Calculated properties

Calculations on Zn on Cu's site next to interstitial H in Cu2O (Pn-3m) (in its lowest form at each charge) with DD-r2SCAN (remark: not checked against measurements) yield a lowest principal value of the elastic dipole (positive if it expands the crystal) (charge 0) of 2.1 eV, a middle principal value of the elastic dipole (positive if it expands the crystal) (charge 0) of 2.7 eV and a highest principal value of the elastic dipole (positive if it expands the crystal) (charge 0) of 4.8 eV.
With DFT-r2SCAN, we obtain for Sn on Ga's site next to interstitial N in wurtzite GaN (P63mc) (in its lowest form at each charge) (remark: the pair may not be bound; not checked against measurements) a lowest principal value of the elastic dipole (positive if it expands the crystal) (charge +1, Fermi level at the valence band top) of 15.9 eV, a middle principal value of the elastic dipole (positive if it expands the crystal) (charge +1, Fermi level at the valence band top) of 21.7 eV and a highest principal value of the elastic dipole (positive if it expands the crystal) (charge +1, Fermi level at the valence band top) of 33.0 eV.
Calculations on the complex formed by N at the O position and Si on the Hf site in zircon-type HfSiO₄ (most stable configuration of each charge state) with DFT-r2SCAN (remark: the supercell may bias an open shell's anisotropy; not checked against measurements) yield a lowest principal value of the elastic dipole (positive if it expands the crystal) (charge 0) of -22.2 eV, a middle principal value of the elastic dipole (positive if it expands the crystal) (charge 0) of -17.2 eV and a highest principal value of the elastic dipole (positive if it expands the crystal) (charge 0) of 2.3 eV.
Calculations on the complex formed by Nb at the Hf position and a native O interstitial in monoclinic HfO₂ (most stable configuration of each charge state) with DFT-HSE06 (remark: the supercell may bias an open shell's anisotropy; not checked against measurements) yield a lowest principal value of the elastic dipole (positive if it expands the crystal) (charge -2, Fermi level at the valence band top) of -3.0 eV, a middle principal value of the elastic dipole (positive if it expands the crystal) (charge -2, Fermi level at the valence band top) of 0.7 eV and a highest principal value of the elastic dipole (positive if it expands the crystal) (charge -2, Fermi level at the valence band top) of 6.5 eV.
Calculations on the complex formed by P at the Si position and the Si vacancy in 3C-SiC (F-43m, cubic) (lowest-energy state along the hop path) with DFT-r2SCAN (remark: a rival form or path lies close; not checked against measurements) yield a lowest principal value of the elastic dipole (positive if it expands the crystal) (charge 0) of -33.5 eV, a middle principal value of the elastic dipole (positive if it expands the crystal) (charge 0) of -6.9 eV and a highest principal value of the elastic dipole (positive if it expands the crystal) (charge 0) of 2.7 eV.
Calculations on vanadium at the Al position in rhombohedral LaAlO₃ (R-3c, rhombohedral) (most stable configuration of each charge state) with DFT-HSE06 (remark: rough, as the host's stress is far from linear; the supercell may bias an open shell's anisotropy; not checked against measurements) yield a lowest principal value of the elastic dipole (positive if it expands the crystal) (charge 0) of 6.1 eV, a middle principal value of the elastic dipole (positive if it expands the crystal) (charge 0) of 7.8 eV and a highest principal value of the elastic dipole (positive if it expands the crystal) (charge 0) of 9.6 eV.
Calculations on the complex formed by a substitutional B impurity and a substitutional Be impurity in cubic diamond (C) (most stable configuration of each charge state) with DFT-r2SCAN yield a lowest principal value of the elastic dipole (positive if it expands the crystal) (charge -1, Fermi level at the valence band top) of 4.9 eV, a middle principal value of the elastic dipole (positive if it expands the crystal) (charge -1, Fermi level at the valence band top) of 22.3 eV and a highest principal value of the elastic dipole (positive if it expands the crystal) (charge -1, Fermi level at the valence band top) of 22.3 eV.
Calculations on the complex formed by Ga on the Sb site and Te at the Sb position in cubic GaSb (most stable configuration of each charge state) with DFT-HSE06 (remark: not checked against measurements) yield a lowest principal value of the elastic dipole (positive if it expands the crystal) (charge -1, Fermi level at the valence band top) of -1.6 eV, a middle principal value of the elastic dipole (positive if it expands the crystal) (charge -1, Fermi level at the valence band top) of -1.4 eV and a highest principal value of the elastic dipole (positive if it expands the crystal) (charge -1, Fermi level at the valence band top) of -0.9 eV.
Calculations on the complex formed by Hf at the Si position and a native O interstitial in alpha-quartz SiO₂ (most stable configuration of each charge state) with DFT-HSE06 (remark: not checked against measurements) yield a lowest principal value of the elastic dipole (positive if it expands the crystal) (charge 0) of 1.6 eV, a middle principal value of the elastic dipole (positive if it expands the crystal) (charge 0) of 7.2 eV and a highest principal value of the elastic dipole (positive if it expands the crystal) (charge 0) of 9.7 eV.
With DFT-r2SCAN, we obtain for the complex formed by N at the As position and the Ga vacancy in zinc-blende GaAs (F-43m, cubic) (most stable configuration of each charge state) (remark: the spin is unsure) a lowest principal value of the elastic dipole (positive if it expands the crystal) (charge -1, Fermi level at the valence band top) of -19.1 eV, a middle principal value of the elastic dipole (positive if it expands the crystal) (charge -1, Fermi level at the valence band top) of -19.1 eV and a highest principal value of the elastic dipole (positive if it expands the crystal) (charge -1, Fermi level at the valence band top) of -4.1 eV.
With DD-r2SCAN, we obtain for vanadium at the Zr position in monoclinic ZrO₂ (P2₁/c, monoclinic) (most stable configuration of each charge state) (remark: the supercell may bias an open shell's anisotropy; not checked against measurements) a lowest principal value of the elastic dipole (positive if it expands the crystal) (charge 0) of -12.4 eV, a middle principal value of the elastic dipole (positive if it expands the crystal) (charge 0) of -7.8 eV and a highest principal value of the elastic dipole (positive if it expands the crystal) (charge 0) of -4.8 eV.
With DFT-r2SCAN, we obtain for the complex formed by Al at the Ge position and Si at the Ge position in tetragonal GeO₂ (most stable configuration of each charge state) (remark: not checked against measurements) a lowest principal value of the elastic dipole (positive if it expands the crystal) (charge -1, Fermi level at the valence band top) of -10.7 eV, a middle principal value of the elastic dipole (positive if it expands the crystal) (charge -1, Fermi level at the valence band top) of -8.1 eV and a highest principal value of the elastic dipole (positive if it expands the crystal) (charge -1, Fermi level at the valence band top) of -5.3 eV.
Calculations on the complex formed by Al at the Si position and C at the N position in beta-Si₃N₄ (P6₃/m, hexagonal) (most stable configuration of each charge state) with DFT-HSE06 (remark: the supercell may bias an open shell's anisotropy; not checked against measurements) yield a lowest principal value of the elastic dipole (positive if it expands the crystal) (charge +1, Fermi level at the valence band top) of -4.2 eV, a middle principal value of the elastic dipole (positive if it expands the crystal) (charge +1, Fermi level at the valence band top) of 12.2 eV and a highest principal value of the elastic dipole (positive if it expands the crystal) (charge +1, Fermi level at the valence band top) of 18.3 eV.
Calculations on the complex formed by Sn at the Ta position and the Ta vacancy in θ-TaN (P-6m2, hexagonal) (lowest-energy state along the hop path) with DFT-PBEsol (remark: a rival form or path lies close; not checked against measurements) yield a lowest principal value of the elastic dipole (positive if it expands the crystal) of -6.6 eV, a middle principal value of the elastic dipole (positive if it expands the crystal) of 7.8 eV and a highest principal value of the elastic dipole (positive if it expands the crystal) of 7.8 eV.
With DFT-HSE06, we obtain for the complex formed by Be at the In position and Se at the P position in zinc-blende InP (most stable configuration of each charge state) a lowest principal value of the elastic dipole (positive if it expands the crystal) (charge 0) of -8.1 eV, a middle principal value of the elastic dipole (positive if it expands the crystal) (charge 0) of -8.1 eV and a highest principal value of the elastic dipole (positive if it expands the crystal) (charge 0) of -6.6 eV.
Calculations on the complex formed by a substitutional Zn impurity and Ni in an interstitial position in diamond cubic Si (most stable configuration of each charge state) with DFT-r2SCAN yield a lowest principal value of the elastic dipole (positive if it expands the crystal) (charge -1, Fermi level at the valence band top) of -0.7 eV, a middle principal value of the elastic dipole (positive if it expands the crystal) (charge -1, Fermi level at the valence band top) of 4.8 eV and a highest principal value of the elastic dipole (positive if it expands the crystal) (charge -1, Fermi level at the valence band top) of 7.8 eV.